DFT results

When YbAu₂ (110) (I4/mmm) (12.9 Å film) is calculated with PET-OMat-S (machine-learned potential), the surface formation energy is 0.84 J m⁻². We ran optB88-vdW on a slab model of the (112̄0) surface of HfZrBiSb (about 10 Å thick, with As for the outermost Bi) and found that its work function φ is 3.89 eV. When Au₅In (110) (P2/m) (11.4 Å film) is calculated with DFT-r2SCAN (remark: doubtful: the cells may differ in a second way, such as a distortion that only some of them made, so their differences needn't come from the stated change), the mean nearest-neighbor separation is 2.806 Å, the separation of the film's two opposite outermost atomic planes is 9.858 Å and the shortest nearest-neighbor distance is 2.752 Å. When Sr₂InGa₃O₈ (R3̄m) is calculated with MACE-MPA-0 (machine-learned potential), the polycrystalline transverse sound velocity is 2.503 km s⁻¹ and the Debye temperature from elastic wave velocities is 350.8 K. We ran rVV10 on GeSSe (Pmm2) (remark: doubtful: it relaxed to a cell whose proportions differ from the given one's by over 8%) and found that its average DOS within approximately ±0.2 eV of the Fermi level is 0.147 states/eV per atom, its Hill-averaged shear modulus G_H is 10.99 GPa, its E_Hill is 29.29 GPa and its ν_H is 0.332. We ran DFT-HSE06 on Sc₂Ni₃Zn (101̄0) (P6₃/mmc) (8.6 Å film) and found that its average DOS within approximately ±0.2 eV of the Fermi level is 0.574 states/eV per atom. When a slab model of the (112̄0) surface of ScPdSi (about 11 Å thick (on the ordered crystal's own axes), with Ni for the outermost Pd) is calculated with HSEsol, the average DOS within approximately ±0.2 eV of the Fermi level is 0.348 states/eV per atom. We ran DFT-PBEsol on BaYPd₂Ga₂ (112̄0) (P3̄m1) (9.0 Å film) and found that its theoretical band gap is 0.00 eV. We ran DFT-r2SCAN on Sc3Se2S (Immm) and found that its volume per atom is 19.5 Å^3/atom. When Nb_Ta (site 2 of 2) in Ta₂WMoO₁₁ (R3m) (1 in 4) is calculated with DSH, the theoretical widest gap in the density of states around E_F is 5.348 eV and the theoretical energy separation between the highest filled and lowest empty states is 5.348 eV. We ran LDA+SOC on IrZn₂Ge (0001) (P6₃/mmc) (16.4 Å film) and found that its surface formation energy is 1.30 J m⁻². When HfZrCoSi2 (C2/m) is calculated with MACE-MPA-0 (machine-learned potential), the enthalpy of formation is -0.89 eV atom⁻¹. We ran DFT-PBEsol on neutral Al_Y in MgYScAl (F4̄3m) (32-atom cell) and found that its average DOS within approximately ±0.4 eV of the Fermi level is 0.689 states/eV per atom. We ran B3PW91 on Sn_S (site 1 of 2) in 4H-zinc sulfide (1 in 16) (remark: doubtful) and found that its theoretical widest gap in the density of states around E_F is 0.467 eV, its net μ_spin per cell is 0.500 μB and its highest spin magnetic moment among all atomic sites is 0.157 μB. When undoped ZnS (4H, P63mc) is measured, the band gap is 3.85 eV. We ran DFT-PBEsol on CoAu₂CuSn₄ (112̄0) (P3m1) (6.2 Å film) and found that its work function φ is 4.43 eV. When Ti₂Ru₃Ga (P3̄m1) is calculated with DFT-r2SCAN, the average DOS within approximately ±0.4 eV of the Fermi level is 0.544 states/eV per atom. When N_O (next to 4 Zn) in ordered Mg₀.₁₂₅Zn₀.₈₇₅O (I4̄2m) (1 in 16) is calculated with DFT-PBEsol, the theoretical energy separation between the highest filled and lowest empty states is 0.000 eV. When neutral V_Mo (site 3 of 5) in TaMo₇N₈ (Cm) (32-atom cell, from the pure elements) is calculated with MACE-MPA-0 (machine-learned potential) (remark: doubtful), the E_form is 0.94 eV. When neutral V_Mn in a sheet of MnAsSe₄ (36-atom cell) is calculated with DFT (LDA), the average DOS within approximately ±0.4 eV of the Fermi level is 0.545 states/eV per atom, the spin polarization around the Fermi energy is 2.20 %, the net μ_spin per cell is 9.704 μB and the highest spin magnetic moment among all atomic sites is 2.698 μB. When Al substituting for Fe in Fe2O3 (R-3c) (1 in 16) is calculated with DFT-PBEsol (remark: doubtful: the cells may be in different spin or electronic states, so their differences needn't come from the stated change), the energy of substitution is -4.06 eV. When Ga₂BAs₂Sb (100) (Imm2) (7.8 Å film) is calculated with HSEsol+SOC, the electron affinity (EA) is 4.31 eV. When Ag₂Zn₂AlGaSe₆ (P1) is calculated with DFT-PBEsol, the compression modulus is 61 GPa. We ran DFT-PBEsol on S_Cl in Na₃CrCl₆ (P3̄1c) (1 in 24) and found that its net μ_spin per cell is 11 μB and its highest spin magnetic moment among all atomic sites is 2.745 μB. We ran DFT-r2SCAN on RuPtNi₂ (110) (P4/mmm) (5.6 Å film) and found that its mean nearest-neighbor separation is 2.505 Å, its separation of the film's two opposite outermost atomic planes is 3.788 Å and its shortest nearest-neighbor distance is 2.468 Å.